First-principles data

Calculations on Pt₂B [Fm3̄m, no. 225] with r2SCAN yield a small-sphere absorption in water over the 400–700 nm range of 16 μm²/μm³ and a small-sphere absorption in water over the 700–1350 nm range of 5.5 μm²/μm³.
With r2SCAN, we obtain for SnGa₃Ru₄ [P4/mmm, no. 123] an average QTAIM charge of Ru of -0.60 e, an average QTAIM charge of Ga of 0.56 e and an average QTAIM charge of Sn of 0.74 e.
Calculations on PuTeO5 [Pbcm] with r2SCAN+rVV10 yield an absolute difference between majority- and minority-spin VBM energies of 0.18 eV and an onset of opposite-spin states above the bottom of the conduction band of 0.35 eV.
Calculations on barium fluorozirconate (BaZrF₆) [R3̄m, no. 166] with HSE06 yield a theoretical energy band gap of 8.8 eV.
Calculations on Ti₄Lu₂O₁₁ [C2/c, no. 15] with GW (G0W0 from r2SCAN) yield a theoretical minimum direct band gap of 5.08 eV, a QP renormalization factor Z_VBM of 0.74, a QP renormalization factor Z_CBM of 0.74, a theoretical band-gap energy (incl. SOC) of 5.05 eV and a theoretical smallest direct gap including spin–orbit coupling (SOC) of 5.05 eV.
Calculations on GaNiMg₄ [I4/mcm, no. 140] with r2SCAN yield a Ni 3d orbital occupancy per atom of 9.1, an occupied Ni 3d band centre relative to EF of -1.79 eV, a Ga 4s orbital occupancy per atom of 1.6, an occupied Ga 4s band centre relative to EF of -6.73 eV, a Ga 4p orbital occupancy per atom of 3.6 and an occupied Ga 4p band centre relative to EF of -2.69 eV.
Calculations on ZrPd₂Sb [P6₃/mmc, no. 194] with r2SCAN yield an atomic volume of 19 Å³ per atom.
Calculations on NiClF3 [P1] with r2SCAN+U+rVV10 shifted to the HSE06 gap yield a refractive index extrapolated to infinite wavelength of 2.41, an electronic contribution to the dielectric constant of 5.81, an index of refraction at 589 nm of 1.14, a birefringence in the long-wavelength limit of 1.313, a birefringence at a wavelength of 589 nm of 1.059 and a photon energy hν at the 1 per micron onset of direct absorption of 1.07 eV.
Calculations on weberite GaCuNa₂F₇ with r2SCAN yield a formation energy from the elements of -2.7 eV atom⁻¹.
With r2SCAN, we obtain for AlPtPdNi [Pmmm, no. 47] an Al 3p orbital occupancy per atom of 2.1 and an occupied Al 3p band centre relative to EF of -4.53 eV.
With r2SCAN, we obtain for PuLi₅O₆ [C2/m, no. 12] an atomic volume of 9 Å³ per atom.
With r2SCAN+rVV10, we obtain for Sc₂Ba₂Sb₂P [I4/mmm, no. 139] a Ba-site Vzz of -8.02 ×10²¹ V/m², an asymmetry parameter η of the Ba EFG tensor of 0.00, a magnitude of CQ(Ba) of 45.8 MHz, a frequency of the uppermost Ba NQR line of 22.9 MHz, a Sc-site Vzz of -8.47 ×10²¹ V/m² and an asymmetry parameter η of the Sc EFG tensor of 0.24.
With r2SCAN, we obtain for Zn₁₁CuLa [C2/m, no. 12] an average QTAIM charge of La of 1.37 e, an average QTAIM charge of Cu of -0.31 e and an average QTAIM charge of Zn of -0.10 e.
Calculations on CoV(PO4)2 [P21/m] with HSE06 yield a magnitude of the largest Co magnetic moment within atomic spheres of 2.60 Bohr magnetons and a magnitude of the largest V magnetic moment within atomic spheres of 0.78 Bohr magnetons.
With r2SCAN, we obtain for MnPd9Al2 [P4/mmm] a modulus of rigidity (G) of 51.0 GPa, an elastic modulus of 139 GPa, a transverse contraction ratio of 0.37, a crystallographic density Dx of 10.1 g cm⁻³, a bulk modulus −V(∂P/∂V) of 175 GPa and a universal anisotropy index (5G_V/GR + KV/KR − 6) of 2.1.
Calculations on cristobalite-type boron orthophosphate [I4̄, no. 82] with r2SCAN yield an O-site Vzz of 12.5 ×10²¹ V/m², an asymmetry parameter η of the O EFG tensor of 0.33, a magnitude of CQ(O) of 7.72 MHz and a frequency of the uppermost O NQR line of 2.27 MHz.
Calculations on CuKAsO₄ [I4̄, no. 82] with r2SCAN+U yield a Cu local moment of 0.74 Bohr magnetons and an O local moment of 0.05 Bohr magnetons.
With r2SCAN, we obtain for Rh2HfAl [P4/mmm] a bulk resistivity times mean free path along the axis where the product is largest of 57.8 ×10⁻¹⁶ Ω m².
With r2SCAN, we obtain for NdRe2 [P63/mmc] a colour parameter L* of 83, a CIE 1976 a* coordinate of -1, a b* of 4 and a CIELAB chroma of 4.
With r2SCAN, we obtain for Ti₈CN₂ [C2/m, no. 12] an interband ε2 at 3 eV of 12 and an interband ε2 at 5 eV of 8.4.
With r2SCAN+rVV10, we obtain for C₆H₅N₃O₂ [P2₁2₁2₁, no. 19] a hole effective mass along a of 4.7 m_e and a mh* (∥ b) of 26 m_e.
With r2SCAN+rVV10 shifted to the HSE06 gap, we obtain for Li3Pb2USe6 [C2/m] a 589 nm index of refraction with vibration direction nearly normal to (001) of 3.14, a refractive index nb at 589 nm of 3.36 and a n (λ = 589 nm, E at 4° to a) of 3.45.
With r2SCAN+rVV10, we obtain for KH₂ICl₈ [P1̄, no. 2] an average QTAIM charge of K of 0.89 e, an average QTAIM charge of H of 0.37 e, an average QTAIM charge of I of 1.79 e and an average QTAIM charge of Cl of -0.43 e.
With r2SCAN, we obtain for GaIrRhMg [F4̄3m, no. 216] a wavelength of the dip in reflectivity of 440 nm and a reflectance at the local minimum of the reflection spectrum of 43 %.